When tetragonal GaRhSr (space group P4/nmm) is calculated with MS-B86bl, the density of states within about 0.2 eV of the Fermi energy is 0.308 states/eV per atom.

When tetragonal BiGa2AgSe2 (space group I-4m2) is calculated with DFT (PBEsol), the density of states within about 0.2 eV of the Fermi energy is 0.152 states/eV per atom.

When tetragonal Ga2LuGe2 (space group I4/mmm) is calculated with DFT (PBEsol), the density of states within about 0.2 eV of the Fermi energy is 0.395 states/eV per atom, the Drude plasma energy ħω_p averaged over directions is 7.582 eV, the basal-plane Drude plasma energy ħω_p is 8.755 eV, the free-carrier plasma energy in the c direction is 4.378 eV, the ρ × λ (directional average) is 9.292 10⁻¹⁶ Ω m² and the ρ0λ within the basal plane is 7.288 10⁻¹⁶ Ω m².

When hexagonal TiS (space group P-6m2) (sheared by +1.5% between the [1-100] and [0001] axes) is calculated with r²SCAN-L, the density of states within about 0.2 eV of the Fermi energy is 0.180 states/eV per atom, the mean Fermi velocity ⟨vF⟩ is 2.224 10⁵ m/s, the strain energy Es is 1.444 meV/atom and the τ is 2.070 GPa.

We ran HISS on tetragonal Cu2NiMo (space group P4mm) and found that its density of states within about 0.2 eV of the Fermi energy is 0.468 states/eV per atom and its mean Fermi velocity ⟨vF⟩ is 4.845 10⁵ m/s.

We ran DFT (LDA) on trigonal WNbSiC3 (space group P3m1) ((10-10) in-plane biaxial strain of +0.8%) and found that its density of states within about 0.2 eV of the Fermi energy is 0.458 states/eV per atom, its strain energy Es is 2.282 meV/atom and its average in-plane stress (tensile positive) is 3.610 GPa.

We ran DFT (PBEsol) on tetragonal Pd2La2PAsO2 (space group P4mm) and found that its density of states within about 0.2 eV of the Fermi energy is 0.389 states/eV per atom, its arithmetic mean of the Voigt and Reuss shear moduli is 43.79 GPa, its VRH Young's modulus is 114.1 GPa, its elastic constant C11 is 187.6 GPa, its elastic constant C12 is 60.16 GPa and its elastic constant C13 is 72.41 GPa.

When cubic Al4YSr (space group F-43m) ((110) in-plane biaxial strain of -0.5%) is calculated with hybrid DFT (HSE06), the density of states within about 0.2 eV of the Fermi energy is 0.464 states/eV per atom, the strain energy Es is 0.537 meV/atom and the average in-plane stress (tensile positive) is -0.771 GPa.

When monoclinic VGe (space group Cm) (at 3 GPa) is calculated with DFT (PBEsol), the density of states within about 0.2 eV of the Fermi energy is 0.735 states/eV per atom.

We ran DFT (r2SCAN) on HfZrRh4 (space group F-43m) and found that its density of states within about 0.2 eV of the Fermi energy is 0.985 states/eV per atom.

When SnCGeSi5 (space group Pmm2) (+6.75% shear strain between [001] and [010]) is calculated with DFT (PBEsol), the density of states within about 0.2 eV of the Fermi energy is 0.104 states/eV per atom, the strain energy Es is 17.11 meV/atom and the τ is 4.250 GPa.

When hexagonal Cu6MoTi2 (space group P6/mmm) is calculated with MS2, the density of states within about 0.2 eV of the Fermi energy is 0.407 states/eV per atom.

We ran TM on tetragonal InBaN (space group P4/nmm) and found that its density of states within about 0.2 eV of the Fermi energy is 0.282 states/eV per atom.

We ran optB86b-vdW on tetragonal Pd2Ta (space group I4/mmm) and found that its density of states within about 0.2 eV of the Fermi energy is 0.531 states/eV per atom and its mean Fermi velocity ⟨vF⟩ is 3.978 10⁵ m/s.

We ran HSEsol on BaCu2Al (space group R-3m) (+2.25% uniaxial strain along [0001]) and found that its density of states within about 0.2 eV of the Fermi energy is 0.431 states/eV per atom, its mean Fermi velocity ⟨vF⟩ is 6.782 10⁵ m/s, its strain energy Es is 3.047 meV/atom and its applied uniaxial stress (σ > 0 for tension) is 1.965 GPa.

When rhombohedral MgCd4Te5 (space group R-3m) is calculated with rev-vdW-DF2, the density of states within about 0.2 eV of the Fermi energy is 0.421 states/eV per atom.

When trigonal AuLaAs (space group P3m1) is calculated with hybrid DFT (HSE06), the density of states within about 0.2 eV of the Fermi energy is 0.502 states/eV per atom and the mean Fermi velocity ⟨vF⟩ is 4.774 10⁵ m/s.

We ran BEEF-vdW on Zr3Se2 (space group I4/mmm) and found that its density of states within about 0.2 eV of the Fermi energy is 0.387 states/eV per atom, its arithmetic mean of the Voigt and Reuss shear moduli is 38.12 GPa, its VRH Young's modulus is 91.49 GPa, its elastic constant C11 is 165.0 GPa, its elastic constant C12 is 88.40 GPa and its elastic constant C13 is 18.13 GPa.

We ran DFT (PBEsol) on TiNb (space group Cmmm) and found that its density of states within about 0.2 eV of the Fermi energy is 1.899 states/eV per atom and its mean Fermi velocity ⟨vF⟩ is 3.934 10⁵ m/s.

We ran DFT (LDA) on Hf2Zr2Al3 (space group P6/mmm) and found that its density of states within about 0.2 eV of the Fermi energy is 0.540 states/eV per atom.

We ran hybrid DFT (HSE06) on orthorhombic AgIrPt2 (space group Pmmm) and found that its density of states within about 0.2 eV of the Fermi energy is 0.809 states/eV per atom and its mean Fermi velocity ⟨vF⟩ is 3.688 10⁵ m/s.

When orthorhombic Cu2Rb3CsO4 (space group Amm2) is calculated with PBEsol+U, the density of states within about 0.2 eV of the Fermi energy is 0.734 states/eV per atom, the spin polarization P close to the Fermi level is -99.98 % and the highest spin moment of any atom is 0.306 Bohr magnetons.

We ran PBEsol+D3(BJ) on Sr3CuAg2As3 (space group R32) (-1% biaxial strain in the (10-10) plane) and found that its density of states within about 0.2 eV of the Fermi energy is 0.185 states/eV per atom.

When cubic SnInAu (space group F-43m) is calculated with LDA (VWN), the density of states within about 0.2 eV of the Fermi energy is 0.360 states/eV per atom and the mean Fermi velocity ⟨vF⟩ is 10.56 10⁵ m/s.